First-principles data

crystal & symmetry & system & lab value & method & result \\
\hline
monoclinic K2ThSnS4 & P2/m, No. 10 & - & - & HSE06 & calculated smallest direct gap 2.263 eV \\
trigonal SnZnS2 & P3m1, No. 156 & - & - & mTASK & calculated smallest direct gap 2.469 eV \\
Ag2CdSnSe4 & I-42m & - & - & HISS & calculated smallest direct gap 1.196 eV \\
rhombohedral KRhSe2 & R3m, No. 160 & +3% biaxial strain in the (0001) plane, other dimensions held & - & SCAN & calculated smallest direct gap 1.231 eV \\
tetragonal Li2InGaSe4 & I-4, No. 82 & - & - & r2SCAN+SOC & calculated smallest direct gap 2.294 eV \\
tetragonal ZrTi2GeO8 & I-4, No. 82 & on the lattice of Hf2ZrGeO8 & - & HSE06 & calculated smallest direct gap 3.787 eV \\
monoclinic AgCdAlSe3 & Cm, No. 8 & - & - & r2SCAN & calculated smallest direct gap 0.866 eV \\
monoclinic HgPbZn3S3Te2 & Cm, No. 8 & - & - & PBEsol & calculated smallest direct gap 0.977 eV \\
GaNbO4 & I-4m2 & on the lattice of AlNbO4 & - & DD-r2SCANH & calculated smallest direct gap 4.247 eV \\
tetragonal BSi2P & I-42d, No. 122 & +2.4% uniaxial strain along [100], other dimensions held & - & r2SCAN50 & calculated smallest direct gap 2.866 eV \\
trigonal Zr2Sn2PtS10 & P-3m1, No. 164 & at 1.5 GPa & - & rVV10 & calculated smallest direct gap 1.100 eV \\
rhombohedral CsTl2BiF6 & R3, No. 146 & - & - & PBEsol & calculated smallest direct gap 4.179 eV \\
monoclinic YInGe2O7 & C2, No. 5 & +2% biaxial strain in the (001) plane, other dimensions held & - & r2SCAN+rVV10+SOC & calculated smallest direct gap 3.361 eV \\
monoclinic Li2PbI4 & C2/m, No. 12 & - & - & PBEsol & calculated smallest direct gap 2.528 eV \\
PtS & P42/m & -1.5% uniaxial strain along [110] & unstrained PtS (tetragonal, B17, P42/mmc): optical gap = 0.8 eV (polycrystal) & HSE06 & calculated smallest direct gap 1.302 eV \\
rhombohedral CsIrS2 & R3m, No. 160 & - & - & HISS & calculated smallest direct gap 3.055 eV \\
monoclinic Ba2Y2O5 & C2/m, No. 12 & -4.5% uniaxial strain along [100], other dimensions held & - & HSE06 & calculated smallest direct gap 4.369 eV \\
alpha-Bi2SeO5 & - & +0.8% uniaxial strain along [001] & - & HSE06+D3(BJ) & calculated smallest direct gap 4.129 eV \\
CsPSSe2 & Immm & +1.6% uniaxial strain along [100] & - & HSE06 & calculated smallest direct gap 2.462 eV; strain energy per atom 0.493 meV per atom; uniaxial stress σ (positive in tension) 0.265 GPa \\
cubic Ag3VSe4 & P-43m, No. 215 & - & - & DD-PBE0 & calculated smallest direct gap 1.894 eV \\
monoclinic BaSrSn2S4 & P2/m, No. 10 & - & - & HSE06 & calculated smallest direct gap 1.821 eV \\
chalcopyrite AgGaS2 & - & -1.5% uniaxial strain along [001] & unstrained AgGaS2 (chalcopyrite, I-42d): band gap = 2.75 eV & DD-r2SCANH & calculated smallest direct gap 2.661 eV \\
tetragonal B3N2P & I-4m2, No. 119 & - & - & PBEsol+D3(BJ) & calculated smallest direct gap 1.554 eV \\
CuAu-ordered CuInSe2 & - & - & CuInSe2 (chalcopyrite, I-42d): band gap = 1.02 eV & HSE06 & calculated smallest direct gap 0.692 eV \\
trigonal ZnHgSeTe & P3m1, No. 156 & +3% biaxial strain in the (001) plane & - & HSE06 & calculated smallest direct gap 0.259 eV \\
rhombohedral SrThCl6 & R-3, No. 148 & - & - & r2SCAN0 & calculated smallest direct gap 7.836 eV \\
zinc blende GaN & F-43m, No. 216 & +2.4% biaxial strain in the (110) plane, other dimensions held & unstrained GaN (zincblende, F-43m): band gap = 3.3 eV (0 K) & PBEsol & calculated smallest direct gap 1.322 eV \\
stannite Cu2ZnSiTe4 & I-42m, No. 121 & at 6 GPa & Cu2ZnSiTe4 (stannite, I-42m) at ambient pressure: band gap = 1.47 eV (300 K, direct) & HSE06 & calculated smallest direct gap 1.396 eV \\
cubic Cs2HgGeCl6 & Fm-3m, No. 225 & - & - & mBJ & calculated smallest direct gap 2.142 eV \\
hexagonal RbAgS & P-6m2, No. 187 & - & - & r2SCANh & calculated smallest direct gap 1.341 eV \\
cubic C & Fd-3m, No. 227 & -2.4% uniaxial strain along [111] & unstrained C (diamond, Fd-3m): smallest direct gap = 7.3 eV (298 K) & HSE06 & calculated smallest direct gap 6.776 eV \\
tetragonal LuSi2NbO8 & I-4, No. 82 & - & - & DSH+SOC & calculated smallest direct gap 5.407 eV \\